DFT results

crystal & case & functional & atoms-in-molecules (AIM) charge on Ru in the ground state [e] & Bader charge of Ru with the core hole (hole charge included) [e] \\
\hline
(2×2)-O_hcp/Ru(0001) at θ_O = 0.25 & surface Ru atom (bonded to H and 9 Ru; 1.2 Å below the adsorbate-free surface's top heavy atom; one of 3 alike) beside intact adsorbed AlEt3, at a coverage of 0.99/nm² & r2SCAN on r2SCAN+rVV10 geometries & 0.03 & -0.26 \\